DFT results

Q: What does HSE give for Pt on Si's site next to interstitial F in diamond cubic Si [Fd-3m] (charge 0, spin 1/2, about Cs symmetry, nucleus: Pt with 4 Si at 2.25 to 2.35 Å, part of the defect and with the most spin) (remark: transition-metal guests' couplings missed their lab check; sensitive to the k-mesh; much of the isotropic part may be the PAW potential's error; the orbital term is left out, and may be large)?
A: The isotropic ¹⁹⁵Pt hyperfine coupling a is -434 MHz.